Compound	Symmetry	Case	Method	d_NN(Si) at the dislocation core, q = -1 [Å]	Löwdin Q(Si), core site, charge state -1 [e]	Distance r from the core center, most stable site, charge state -1 [Å]	Percentage excess in Voronoi volume, in the pristine core, at its preferred site in charge state -1 [%]
GaP	F-43m	Si on Ga's site at the P core of the 30° Shockley partial, Burgers vector 1/6⟨112⟩, line along ⟨110⟩, glide plane (111), core structure: glide set, with its core atoms paired along the line, one defect per 15.4 Å of line	r2SCAN meta-GGA	2.21	0.47	3.0	1.0